First-principles data

* MnCo3Si4 (R3), temperature: 1600: PET-OMat, by classical dynamics average coefficient of linear thermal expansion between 300 K and 1600 K from MD simulations using a universal machine-learning potential 13.4 ppm/°C